DFT results

[LAK on r2SCAN geometries] amorphous InGaZnO4 with a low mass density of 5.24 g cm⁻³, In atom (with a share of the trapped electrons; neighbours O at 2.10, 2.14, 2.16 and 2.55 Å; nearest metal Ga at 2.70 Å; 3.01 Å from the defect) at interstitial H (charge -1; as a hydroxyl; nearest metals Zn at 2.4 Å, Zn at 2.4 Å, Ga at 2.7 Å, In at 3.0 Å and Zn at 3.4 Å) (remark: such values missed their lab check, which had only other elements; a learned potential made the glass; metals trap two of the electrons, and in HSE06 such forms are almost never as stable as charge +1; includes a lasting rearrangement of the glass): ¹¹⁵In quadrupolar coupling constant C_Q = -315 MHz, EFG tensor asymmetry = 0.23
[LAK on r2SCAN geometries] amorphous indium gallium zinc oxide with an atomic ratio of In:Ga:Zn = 3:1:2, In atom (bonded to 5 O at 2.14 to 2.24 Å), defect-free, quenched sample 1 (remark: such values missed their lab check, which had only other elements; a learned potential made the glass): ¹¹⁵In quadrupolar coupling constant C_Q = 218 MHz
[DFT-r2SCAN] amorphous indium gallium zinc oxide with an atomic ratio of In:Ga:Zn = 10:1:1, In atom (bonded to 6 O at 2.13 to 2.29 Å), defect-free, quenched sample 2 (remark: such values missed their lab check, which had only other elements; a learned potential made the glass): ¹¹⁵In quadrupolar coupling constant C_Q = 151 MHz, EFG tensor asymmetry = 0.31
[LAK on r2SCAN geometries] non-crystalline In-Ga oxide of metal composition In:Ga = 1:1, In atom (bonded to 6 O; 3.71 Å from the defect) at an O vacancy holding one H (charge +1; as H on metal; the missing O was bonded to 1 In and 2 Ga; nearest metals Ga at 1.8 Å, Ga at 2.2 Å, In at 2.5 Å, Ga at 2.8 Å and In at 3.6 Å) (remark: such values missed their lab check, which had only other elements; a learned potential made the glass): ¹¹⁵In quadrupolar coupling constant C_Q = 68 MHz
[DFT-r2SCAN] non-crystalline In-Ga oxide of metal composition In:Ga = 3:1, In atom (bonded to 5 O; to 7 O without the defect; 3.91 Å from the defect) at an O vacancy holding two H (charge +2; as one H on metal and a hydroxyl; the missing O was bonded to 1 In and 2 Ga; nearest metals In at 1.8 Å, Ga at 1.8 Å, Ga at 2.7 Å, Ga at 2.9 Å and Ga at 3.5 Å) (remark: such values missed their lab check, which had only other elements; a learned potential made the glass): ¹¹⁵In quadrupolar coupling constant C_Q = -220 MHz, EFG tensor asymmetry = 0.41
[r2SCAN with semicore states] amorphous indium gallium zinc oxide with an atomic ratio of In:Ga:Zn = 4:1:1, In atom (bonded to 6 O at 2.09 to 2.40 Å), defect-free, quenched sample 4 (remark: such values missed their lab check, which had only other elements; a learned potential made the glass): ¹¹⁵In quadrupolar coupling constant C_Q = -226 MHz
[HSE06 on r2SCAN geometries] amorphous indium gallium zinc oxide with an atomic ratio of In:Ga:Zn = 2:1:1, In atom (bonded to 5 O; 3.14 Å from the defect) at interstitial H (charge -1; as a hydroxyl; nearest metals Ga at 2.4 Å, Zn at 2.6 Å, Ga at 2.6 Å, Ga at 2.6 Å and In at 2.9 Å) (remark: such values missed their lab check, which had only other elements; a learned potential made the glass; the structure isn't a minimum in HSE06; metals trap two of the electrons, and in HSE06 such forms are almost never as stable as charge +1; includes a lasting rearrangement of the glass): ¹¹⁵In quadrupolar coupling constant C_Q = -162 MHz